Crystal & Symmetry & System & Method & Remark & Result \\
\hline
PdCr$_2$Te$_6$ & P$\bar{3}$1m & freestanding sheet, 2 layers & DFT-LDA & - & net magnetic moment 0.57 μB per atom \\
(10$\bar{1}$1) Sn$_4$Ir$_3$ surface & R$\bar{3}$m & 3.6 Å film & HISS & doubtful: it includes the strain energy of another functional's geometry & surface energy 1.20 J/m² \\
(100) CuCoTi$_6$ surface & I4/mmm & 4.2 Å film & PET-OMat-S (machine-learned potential) & - & surface energy 1.46 J/m² \\
PdNb2S6 & C2/m & neutral S vacancy (site 1 of 3), 27-atom cell, from the pure elements & r2SCAN meta-GGA & doubtful: it includes the strain energy of another functional's geometry & formation energy 2.35 eV \\
ZnSr$_4$Ba & P4/mmm & - & DFT-LDA & - & lowest optical phonon at the zone centre (negative if imaginary) 35.31 cm⁻¹ \\
(100) IrZrAs surface & Imm2 & 6.2 Å film & mBEEF & - & density of states within about 0.2 eV of the Fermi level 0.440 states/eV per atom \\
(010) Rh$_4$Ir$_5$ surface & Immm & 8.1 Å film & r²SCAN+SOC & - & calculated band gap 0.00 eV \\
(001) Al$_8$Rh$_2$Fe surface & Immm & 16.0 Å film & r²SCAN+rVV10 & not the ground state; doubtful: it includes the strain energy of another functional's geometry & surface energy 2.03 J/m² \\
CuAuPtTi & I$\bar{4}$m2 & neutral vacant Au site, 32-atom cell, from the pure elements & r²SCAN+SOC & doubtful: it includes the strain energy of another functional's geometry & formation energy 1.57 eV \\
Ag$_3$GeS$_4$ & Pmn2$_1$ & - & GGA-PBEsol & - & density of states within about 0.4 eV of the Fermi level 0.558 states/eV per atom; shear modulus (Hill average) 13.20 GPa; Young's modulus (Hill average) 37.18 GPa; Poisson's ratio (Hill average) 0.408; longitudinal speed of sound in a polycrystal 4.099 km/s; transverse speed of sound in a polycrystal 1.616 km/s \\
GaRh$_5$Mg$_2$B$_2$ & P4/mbm & Sn-on-Ga substitution, 1 in 4 & r²SCAN+SOC & - & substitution energy 0.77 eV \\
Fe$_2$Zr$_2$Sc$_2$SiGe$_3$ & Cm & - & HSE06 hybrid DFT & - & density of states within about 0.4 eV of the Fermi level 0.438 states/eV per atom; energy of mixing from ScZrFeGe2 and ScZrFeSi2 in the C2/m structure -20.03 meV/atom \\